First-principles data

Task: estimate the r2SCAN result for YRu2IrC [#123].
Answer: EFG Vzz (Ir) -8.83 ×10²¹ V/m², asymmetry parameter of the electric field gradient at Ir 0.00, Ir quadrupolar coupling magnitude 174 MHz, highest pure quadrupole resonance frequency of iridium 87.1 MHz and EFG Vzz (C) 0.03 ×10²¹ V/m²

Q: What does r2SCAN give for LaMnPt2 [#166]?
A: The EFG Vzz (Pt) is 16.3 ×10²¹ V/m² and the asymmetry parameter of the electric field gradient at Pt is 0.01.

Task: estimate the r2SCAN result for Ti2MnFeIr2Al2 [#115].
Answer: EFG Vzz (Mn) -0.08 ×10²¹ V/m²

Task: estimate the HSE06 with spin–orbit coupling result for Ag2CdSnS4 [#6].
Answer: Seebeck coefficient S of the undoped material at 300 K -439 μV/K, Seebeck coefficient S of the undoped material at 600 K -242 μV/K and Seebeck coefficient S of the undoped material at 900 K -176 μV/K